With DFT (r2SCAN), we obtain for YAl2GaN4 [Pmm2] (remark: without LO-TO splitting) a highest zone-center phonon of 722 cm-1.
With DFT (r2SCAN), we obtain for Heusler FeCo2Sn (remark: without LO-TO splitting) a highest zone-center phonon of 233 cm-1.
Calculations on Al2RuPd [Fm-3m] with hybrid DFT (HSE06) (remark: without LO-TO splitting) yield a highest zone-center phonon of 326 cm-1.
Calculations on W2N [P63/mmc] (+4.5% biaxial strain in the (10-10) plane) with hybrid DFT (HSE06) (remark: without LO-TO splitting) yield a highest zone-center phonon of 516 cm-1.
Calculations on In1 S6 Sb2 Sc1 [R3m, No. 160] (biaxial ε_∥ = +1.5%, (0001) plane) with r2SCAN+rVV10 (remark: without LO-TO splitting) yield a highest zone-center phonon of 324 cm-1.
With optB86b-vdW, we obtain for fluorite-type nickel disilicide (biaxial ε_∥ = -2.25%, (110) plane) (remark: without LO-TO splitting) a highest zone-center phonon of 352 cm-1.
Calculations on Hf2 S1 Se1 Sn2 [P4mm, No. 99] with DFT (PBEsol) (remark: without LO-TO splitting) yield a highest zone-center phonon of 274 cm-1.
With PET-OMat-S (machine-learned potential), we obtain for Er3 Sb2 Te1 [P-3m1, No. 164] (remark: without LO-TO splitting) a highest zone-center phonon of 151 cm-1.
With DFT (PBEsol), we obtain for SrCaAg2Cu2Si4 [C222] (remark: without LO-TO splitting) a highest zone-center phonon of 413 cm-1.
With HSEsol, we obtain for Be1 Te3 Zn2 [P3m1, No. 156] (at 1.5 gigapascals) (remark: without LO-TO splitting) a highest zone-center phonon of 493 cm-1.
Calculations on HfNbCN [P-6m2] with PET-MAD-S 1.6 (machine-learned potential) (remark: without LO-TO splitting) yield a highest zone-center phonon of 712 cm-1.
With DFT (r2SCAN), we obtain for NaGaAs [C2/m] (at 1.5 GPa) (remark: without LO-TO splitting) a highest zone-center phonon of 271 cm-1.
With DFT (PBEsol), we obtain for Ir1 Ru1 Sc2 [P4/mmm, No. 123] (remark: without LO-TO splitting) a highest zone-center phonon of 332 cm-1.
Calculations on Al1 As4 B1 In2 [Amm2, No. 38] (under biaxial strain of +2.25% in the (001) plane, other dimensions fixed) with MACE-MPA-0+D3(BJ) (machine-learned potential) (remark: without LO-TO splitting) yield a highest zone-center phonon of 387 cm-1.
Calculations on Ge1 W1 [P2_13, No. 198] (ε = -4.5% along [111], all other strain components zero) with DFT (PBEsol) (remark: without LO-TO splitting) yield a highest zone-center phonon of 332 cm-1.
Calculations on Ca2Rh3As [R-3m] (-0.5% biaxial strain in the (0001) plane) with DFT (r2SCAN) (remark: without LO-TO splitting) yield a highest zone-center phonon of 271 cm-1.
With DFT (PBEsol), we obtain for Ba4 Mg1 Se5 [R-3m, No. 166] (remark: without LO-TO splitting) a highest zone-center phonon of 234 cm-1.
With r2SCAN+D3(BJ), we obtain for ZrTe2 (zirconium ditelluride) [R-3m, No. 166] (remark: without LO-TO splitting) a highest zone-center phonon of 215 cm-1.
With PET-OMAD-S (machine-learned potential), we obtain for Hg1 Mg1 Sb4 Si2 [I-4, No. 82] (remark: without LO-TO splitting) a highest zone-center phonon of 328 cm-1.
With DFT (r2SCAN), we obtain for F6 In1 Li1 Rb2 [Fm-3m, No. 225] (remark: without LO-TO splitting) a highest zone-center phonon of 496 cm-1.
With DFT (PBEsol), we obtain for Ca1 Mg1 Te2 [R-3m, No. 166] (remark: without LO-TO splitting) a highest zone-center phonon of 246 cm-1.
Calculations on Ga1 V1 Zr1 [I4/mmm, No. 139] (keeping the ZrVSn lattice) with PET-OMat-S (machine-learned potential) (remark: without LO-TO splitting) yield a highest zone-center phonon of 204 cm-1.
Calculations on Na2Pd3O4 [Immm] (+2% uniaxial strain along [001], other dimensions held) with hybrid DFT (HSE06) (remark: without LO-TO splitting) yield a highest zone-center phonon of 610 cm-1.
Calculations on Ni2 Si2 Zr1 [I4/mmm, No. 139] (at 7.5 gigapascals) with DFT (PBEsol) (remark: without LO-TO splitting) yield a highest zone-center phonon of 535 cm-1.